When HfNiLa2O6 (R-3) is calculated with HSE06 (remark: not the ground state), the calculated density is 7.831 g/cc, the mean nearest-neighbour distance is 2.125 Å, the unit cell dimension a is 5.731 Å, the c-axis lattice parameter is 13.66 Å and the mean bond length between the Hf site and its 6 nearest neighbours is 2.063 Å. When SrBa2As2 (P-3m1) is calculated with r2SCAN, the calculated density is 4.645 g/cc, the mean nearest-neighbour distance is 3.277 Å, the unit cell dimension a is 5.460 Å, the c-axis lattice parameter is 7.092 Å and the mean bond length between the Ba site and its 4 nearest neighbours is 3.288 Å. When Pt2MnZr (Pmmm) is calculated with PBEsol (remark: not the ground state), the calculated density is 14.44 g/cc, the mean nearest-neighbour distance is 2.786 Å, the unit cell dimension a is 3.912 Å, the b-axis lattice constant is 3.967 Å, the c-axis lattice parameter is 3.975 Å and the mean bond length between the Pt site and its 12 nearest neighbours is 2.794 Å. We ran r2SCAN on Y3Pd2Al7 (R-3m) and found that its calculated density is 4.924 g/cc, its mean nearest-neighbour distance is 2.744 Å, its unit cell dimension a is 5.485 Å, its c-axis lattice parameter is 25.96 Å and its mean bond length between the Pd site and its 6 nearest neighbours is 2.595 Å.